We ran PBE+D3(BJ) on BeHgZn2Te4 (space group C2) and found that its effective mass of electrons is 0.09 m_0.